With r2SCAN, we obtain for the Pd5AuAl6(001) surface in P2/m, no. 10 (13.0 Å film) a surface energy of 1.28 J/m².

With HSE06, we obtain for the Sr2CoCuP2(11-20) surface in P-6m2, no. 187 (5.9 Å film) (remark: doubtful: it includes the strain energy of another functional's geometry) a surface energy of 0.66 J/m².

Calculations on the Sr3Al2Si2(010) surface in Immm, no. 71 (9.5 Å film) with r2SCAN yield a surface energy of 0.90 J/m².

Calculations on the In3Ga2As2Sb3(11-20) surface in R3m, no. 160 (4.4 Å film) with PET-OMat-S (machine-learned potential) yield a surface energy of 0.34 J/m².

With PET-OMAD-S (machine-learned potential), we obtain for the Ta2NbWC4(110) surface in P4mm, no. 99 (6.6 Å film) a surface energy of 1.46 J/m².

With MACE-MPA-0 (machine-learned potential), we obtain for the (110) surface of Pt2Ni5Ga2 in C2/m (10.1 Å film) a surface energy of 2.00 J/m².

With r2SCAN, we obtain for the NbV2C2(11-20) surface in R-3m, no. 166 (6.0 Å film) a surface energy of 3.30 J/m².

Calculations on the Ti4NiGaN2(11-20) surface in P-6m2, no. 187 (7.4 Å film) with PBEsol yield a surface energy of 2.23 J/m².

With mBEEF, we obtain for the (100) surface of ThCr2Si2-type SrCo2Si2 in I4/mmm (7.8 Å film) (remark: doubtful: it includes the strain energy of another functional's geometry) a surface energy of 1.42 J/m².

Calculations on the (010) surface of YSc5S6 in C2/m (5.5 Å film) with AM05 (remark: doubtful: it includes the strain energy of another functional's geometry) yield a surface energy of 1.12 J/m².

With SevenNet-0 (machine-learned potential), we obtain for the rhombohedral GaF3(10-10) surface (7.2 Å film) a surface energy of 0.53 J/m².

Calculations on the Ta5Co(010) surface in Cmmm, no. 65 (13.3 Å film) with PBEsol yield a surface energy of 2.74 J/m².

With LDA, we obtain for the Nb2IrPd(110) surface in P4/mmm, no. 123 (7.9 Å film) (remark: doubtful: it includes the strain energy of another functional's geometry) a surface energy of 2.90 J/m².

Calculations on the Mg2La3Pt2AuIn(010) surface in Amm2, no. 38 (13.2 Å film) with AM05 (remark: doubtful: it includes the strain energy of another functional's geometry) yield a surface energy of 1.34 J/m².

With r2SCAN, we obtain for the YScIrNi(110) surface in F-43m, no. 216 (11.6 Å film) a surface energy of 1.37 J/m².

With HISS+SOC, we obtain for the Pb3CdS2Se2(11-20) surface in R-3m, no. 166 (10.4 Å film) (remark: doubtful: it includes the strain energy of another functional's geometry) a surface energy of 0.28 J/m².